Computed values

monoclinic HfO₂, space group P21/c, with Sr on 6.25% and Nb on 12.5% of cation sites (unstressed, disorder represented by a single Hf₂₆Nb₄Sr₂O₆₄ quasirandom cell) was studied in HSE06 on r²SCAN+rVV10 geometries (remark: not checked against measurements), where its calculated energy gap (counting any defect levels) equals 4.49 eV.
Within HSE06 on r²SCAN+rVV10 geometries, Hf₀.₅Zr₀.₅O₂ (polar orthorhombic Pca2₁) doped with Tb on 18.8% of the cation sublattice and charge-balanced by vacancies on 4.69% of O sites (zero stress, single Hf₁₃Zr₁₃Tb₆O₆₁ SQS, homogeneous polarization switching via Pbcm, O ions crossing the cation planes) (remark: the polar phase is strongly distorted; a more distorted form of the stress-free polar phase is lower; 4f levels left out) is found to have a calculated energy gap (at the transition state) of 4.96 eV.
perovskite-phase BaZrO₃ with 2 aluminum substituted for zirconium and 1 oxygen vacancy for every 8 formula units (lowest-energy configuration found, zero stress, space group Amm2) was studied in HSE06 on r²SCAN+rVV10 geometries (remark: not checked against measurements; its symmetry isn't settled), where its calculated energy gap equals 4.49 eV.
a perovskite cell of 8 CaTiO₃ units with co-substitution of 2 Ca by Ba and 2 Ti by Zr (single special quasirandom structure, fully relaxed (zero stress), SG Cc) was studied in PBEsol (remark: not checked against measurements), where its calculated energy gap equals 2.66 eV.
Within r2SCAN, the tetragonal (P42/nmc) phase of Hf₀.₅Zr₀.₅O₂ doped with Tm on 6.25% of cation sites, with 1.56% of the O sites vacant for charge compensation (unstressed, disorder represented by a single Hf₁₅Zr₁₅Tm₂O₆₃ quasirandom cell) (remark: not checked against measurements; 4f levels left out) is found to have a calculated energy gap (counting any defect levels) of 4.68 eV.
rutile TiO₂ with 1 O replaced by S in a supercell of 16 formula units (stress-free, space group Fmm2) was studied in DD-PBE0 on r²SCAN+rVV10 geometries (remark: not checked against measurements; the rutile cell can't hold a distortion that may lower it), where its calculated energy gap equals 2.23 eV.
Within r2SCAN, tetragonal (P42/nmc) ZrO2 with Y on 6.25% of the cation sites and Cl on 3.12% of the anion sites (stress-free, one quasi-random Zr30Y2O62Cl2 cell) (remark: not checked against measurements; the tetragonal cell is distorted, and is tetragonal only on average) is found to have a calculated energy gap (counting any defect levels) of 4.16 eV.
In-doped wurtzite Zn₀.₆₇Mg₀.₃₃O with In on 12.5% of cation sites and charge-compensating vacancies on 6.25% of cation sites (zero stress, single Zn₂₃Mg₁₆In₆O₄₈ SQS, lowest-energy unconstrained switching path found, 48 f.u. reversed) was studied in HSE06 on r²SCAN+rVV10 geometries, where its calculated energy gap (at the transition state) equals 2.81 eV.